{"formula": "Ta5N6", "sg": "P63/mcm", "case": "interstitial F, most stable site, F next to 6 N and 2 Ta", "xc": "r²SCAN", "remark": "the real crystal is probably full of vacancies, unlike this ideal one", "closest F-N contact [Å]": 2.12, "closest F-Ta contact [Å]": 2.21, "distance from F to the nearest ideal N lattice site [Å]": 1.75}